{"compound": "Sc4GeO8", "space_group": "C2/m, #12", "system": "(100)-oriented surface, d_slab = 5.0 Å", "method": "DFT-LDA", "VBM depth below vacuum [eV]": 6.55}